Simulation summary

| compound | space group | system | method | result |
|---|---|---|---|---|
| Cr3Co | #223 | neutral chromium vacancy, supercell of 32 atoms | SOGGA11 | DOS within ~0.4 eV of E_F 1.498 states/eV per atom; near-E_F spin polarization 0.82 %; total spin moment m_s of the cell 6.367 μ_B; maximum site-projected spin moment 0.472 μ_B |
| MgPb2SSe2 | P3m1 | neutral Mg vacancy, 24-atom cell, from the pure elements | PET-OMat-S (machine-learned potential) | formation energy E_f 3.29 eV |